Simulation summary

Ag2Cd in No. 166 by PBEsol (remark: doubtful) => average v_F 11.70 10⁵ m/s